Calculated properties

1. monoclinic BaSnCuSe3 in P2_1/m: HSE06 DOS within ~0.4 eV of EF 0.342 states/eV per atom